DFT results

| Formula | Space group | System | Theory | Remark | Isotropic part of the ²⁹Si hyperfine tensor [MHz] | Anisotropic HF interaction constant b for ²⁹Si (defined by A∥ = a + 2b) [MHz] |
|---|---|---|---|---|---|---|
| c-elemental silicon | - | Zn–N complex (Zn_Si–N_Si), charge 0, spin 1/2, about Cs symmetry, nucleus: Si with 3 Si at 2.33 to 2.36 Å and 1 Zn at 2.39 Å, 3.87 Å from the atom with the most spin | DD-PBE0 on HSE06 geometries | rough, as it's sensitive to the k-mesh; the isotropic part lacks core polarization | 9.58 | -1.36 |
| 4H-SiC | P63mc | F on C's site next to interstitial F, 4H polytype, charge +1, spin 1/2, on the quasi-cubic site of C, about C1 symmetry, nucleus: Si with 1 F at 1.76 Å and 3 C at 1.83 to 1.85 Å, 3.64 Å from the atom with the most spin | PBEsol on HSE06 geometries | probably depends on the cell's size; the isotropic part lacks core polarization | -21.7 | -12.4 |
| beta-trisilicon tetranitride | - | C–C complex (C_N–C_N), charge -1, spin 1/2, on the N site with 3 Si at a mean 1.73 Å and the N site with 3 Si at a mean 1.73 Å, about C3h symmetry, nucleus: Si with 4 N at 1.70 to 1.74 Å, 4.3 Å from the atom with the most spin, mean of 3 alike | HSE06 | this charge is never the stable one; the isotropic part lacks core polarization | 2.62 | 0.17 |